Simulation summary

We ran DFT-r2SCAN on HfZr$_2$Ni$_4$Bi$_2$Sb$_2$ (I$\bar{4}$2m) and found that its isochoric specific heat at 298 K is 0.206 J/(g K).

We ran DFT-r2SCAN on SrB$_2$S$_4$ (P2$_1$/c) and found that its isochoric specific heat at 298 K is 0.565 J/(g K).

We ran DFT-r2SCAN on BaGa$_2$SiO$_6$ (C2/c) and found that its isochoric specific heat at 298 K is 0.451 J/(g K).

When wolframite-type scandium tantalate (P2/c) is calculated with DFT-r2SCAN, the isochoric specific heat at 298 K is 0.385 J/(g K).

We ran r2SCAN+rVV10 on alpha-NaFeO2-type KBiSe$_2$ and found that its isochoric specific heat at 298 K is 0.240 J/(g K).

We ran r2SCAN+rVV10 on Cs$_3$Tb$_2$Br$_9$ (R$\bar{3}$c) and found that its isochoric specific heat at 298 K is 0.238 J/(g K).

We ran r2SCAN+rVV10 on Tl$_2$HgSnSe$_4$ (I$\bar{4}$2m) and found that its isochoric specific heat at 298 K is 0.186 J/(g K).

We ran r2SCAN+U on manganese gallate (I$\bar{4}$) and found that its isochoric specific heat at 298 K is 0.509 J/(g K).

We ran DFT-r2SCAN on KSCN (Pbcm) and found that its isochoric specific heat at 298 K is 0.804 J/(g K).

When phenakite-type lithium selenate is calculated with DFT-r2SCAN, the isochoric specific heat at 298 K is 0.780 J/(g K).

When ordered Sr$_{0.2}$Ca$_{0.8}$Te (I4/mmm) is calculated with r2SCAN+rVV10, the isochoric specific heat at 298 K is 0.273 J/(g K).

When SrY$_2$Si$_3$O$_{10}$ (P$\bar{1}$) is calculated with DFT-r2SCAN, the isochoric specific heat at 298 K is 0.537 J/(g K).

We ran r2SCAN+U on Ag$_2$FeF$_5$ (Immm) and found that its isochoric specific heat at 298 K is 0.482 J/(g K).

When cubic nickel oxide is calculated with r2SCAN+U, the isochoric specific heat at 298 K is 0.538 J/(g K).

We ran DFT-r2SCAN on ZnAlBS$_4$ (I$\bar{4}$) and found that its isochoric specific heat at 298 K is 0.606 J/(g K).

We ran DFT-r2SCAN on Ca3GeO4Cl2 (Pnma) and found that its isochoric specific heat at 298 K is 0.628 J/(g K).

We ran r2SCAN+rVV10 on MgHg$_2$CdTe$_4$ (I$\bar{4}$2m) and found that its isochoric specific heat at 298 K is 0.185 J/(g K).

When M-type gadolinium tantalate is calculated with DFT-r2SCAN, the isochoric specific heat at 298 K is 0.285 J/(g K).

We ran r2SCAN+U on sodium manganese pyrophosphate (P$\bar{1}$) and found that its isochoric specific heat at 298 K is 0.761 J/(g K).

When nickel metaphosphate (C2/c) is calculated with r2SCAN+U, the isochoric specific heat at 298 K is 0.652 J/(g K).

We ran DFT-r2SCAN on Hf2ZrNi4Bi2Sb2 (I-42m) and found that its isochoric specific heat at 298 K is 0.193 J/(g K).

We ran r2SCAN+U on CoTi$_2$O$_2$(PO$_4$)$_2$ (P2$_1$/c) and found that its isochoric specific heat at 298 K is 0.659 J/(g K).

When Y2TeS2 (Immm) is calculated with r2SCAN+rVV10, the isochoric specific heat at 298 K is 0.315 J/(g K).

We ran DFT-r2SCAN on Ba$_2$CuO$_3$ (Immm) and found that its isochoric specific heat at 298 K is 0.343 J/(g K).

When As$_2$OS$_2$ (P1) is calculated with r2SCAN+rVV10, the isochoric specific heat at 298 K is 0.466 J/(g K).

When Ba$_2$Cu$_2$ZrS$_5$ (C2/m) is calculated with DFT-r2SCAN, the isochoric specific heat at 298 K is 0.356 J/(g K).

We ran DFT-r2SCAN on YAg3P2S8 (C2/c) and found that its isochoric specific heat at 298 K is 0.421 J/(g K).

When Ca$_3$AlP$_3$ (Pnma) is calculated with DFT-r2SCAN, the isochoric specific heat at 298 K is 0.656 J/(g K).

We ran r2SCAN+rVV10 on arsenic dioxide (Pnma) and found that its isochoric specific heat at 298 K is 0.504 J/(g K).

When half-Heusler FeTiTe is calculated with DFT-r2SCAN, the isochoric specific heat at 298 K is 0.293 J/(g K).

We ran DFT-r2SCAN on ordered Mg$_{0.75}$Zn$_{0.25}$O (Cm) and found that its isochoric specific heat at 298 K is 0.730 J/(g K).

When CuCoV$_4$O$_{12}$ (P1) is calculated with r2SCAN+U, the isochoric specific heat at 298 K is 0.634 J/(g K).